| formula | system | theory | remark | ¹⁷O quadrupolar coupling constant C_Q [MHz] | η$_{Q}$ |
|---|---|---|---|---|---|
| melt-quenched amorphous InGaZnO$_{4}$ (quench rate 3 K/ps) | O atom (bonded to 1 In, 1 Ga and 2 Zn; to 1 In, 1 Ga and 1 Zn without the defect; 3.73 Å from the defect) at an O vacancy holding two H (charge 0; as two H on metals; the missing O was bonded to 2 In, 1 Ga and 1 Zn; nearest metals Ga at 1.7 Å, Zn at 2.0 Å, In at 2.2 Å, In at 2.6 Å and Zn at 3.3 Å) | DFT-r2SCAN | such values missed their lab check; a learned potential made the glass | -2.42 | 0.51 |